Within r2SCAN molecular dynamics, the recoil ejection of NH from the surface of β-Si3N4 (0001) with surface densities of 6.0 F and 6.0 NH per square nanometre (kick 25° from the outward normal at a random open azimuth to the group NH as a whole, which has 2 N-Si bonds to the surface and whose N lies 1.32 Å below the highest atom, 1.50 nm² cell at 0 K, one trajectory after a recoil of 11.47 eV) is found to have a greatest force pulling the NH back of 8.41 eV/Å, a rise of the NH at the greatest force of 0.8 Å, an angle of its flight from the normal (as the NH comes clear) of 13 degrees, a kinetic energy of its lateral motion (as the NH comes clear) of 0.09 eV, a kinetic energy of its rotation and vibration (as the NH comes clear) of 0.31 eV and a kinetic energy of the slab (as the NH comes clear) of 1.56 eV.